With r2SCAN, we obtain for Ti2Nb2Al4Si2C9 (P-3m1) a calculated E_g of 0.0 eV.